DFT results

Calculations on Mg2PdAg (P4/mmm) with DFT (r2SCAN) yield a mean Bader charge on magnesium atoms of 1.57 e, a mean Bader charge on palladium atoms of -1.82 e and a mean Bader charge on silver atoms of -1.32 e.
With DFT (r2SCAN), we obtain for K4CaZn3F12 (Im-3m) an electron density-of-states effective mass of 0.53 m₀, an effective density of states in the conduction band at 300 K of 9.7e+18 cm^-3, an energy offset of the second conduction band from the first of 3.08 eV, an effective mass of a hole (m*h) of 1.5 m₀, a hole density-of-states effective mass of 1.4 m₀ and an effective valence band density of states (300 K) of 4.1e+19 cm^-3.